formula; system; theory; remark; work function of the bare surface [eV]
Al(111) (clean surface); ordered monolayer of the thiol C18H38S (R-SH → RS* + ½ H2, R = octadecyl), 4.15 molecules per nm², 2 per cell; r²SCAN+rVV10 on rev-vdW-DF2 geometries; not checked against measurements; 4.15
bare Ir(111); ordered monolayer of the alkyne C6H10 (R-C≡CH → RCC* + ½ H2, R = butyl), 4.49 molecules per nm², 2 per cell; BEEF-vdW on rev-vdW-DF2 geometries; not checked against measurements; 5.72
Ag(111) (clean surface); ordered monolayer of the phosphonic acid C11H25O4P (R-PO(OH)2 → RPO3H* + ½ H2, R = 11-hydroxyundecyl), 3.47 molecules per nm², 1 per cell; optB88-vdW on rev-vdW-DF2 geometries; "not checked against measurements; noisy by about 0.05 eV"; 4.82